Task: estimate the r2SCAN with a full core hole result for an O atom (neighbours Ga at 1.80 Å (which has 4 O), Zn at 1.94 Å (4 O), Zn at 1.99 Å (5 O); 3.3 Å from the defect) at an O vacancy (charge 0; the missing O was bonded to 2 In, 1 Ga and 1 Zn; nearest metals Ga at 1.5 Å, Zn at 1.8 Å, In at 2.0 Å, In at 2.5 Å and Zn at 3.3 Å) in amorphous InGaZnO4 (cooled at 3 K/ps) (remark: such values missed their lab check; a learned potential made the glass).
Answer: E<sub>onset</sub>(with defect) − E<sub>onset</sub>(without defect) for the same atom's O K-edge absorption -0.11 eV and O K-edge XAS centroid shift vs. the same atom in the defect-free structure 0.23 eV